First-principles data

PBEsol run on LiCuHBr in P3m1 finished: calculated direct gap Eg,dir = 1.559 eV
PBEsol run on Li3SbO4 in I4/mmm finished: cell length a = 4.138 Å, unit-cell parameter c = 8.573 Å, mass per unit volume = 4.674 g/cm³, average nearest-neighbor distance = 2.013 Å, min. Sb–1NN distance = 1.912 Å, largest Sb–ligand distance in the first coordination shell = 2.069 Å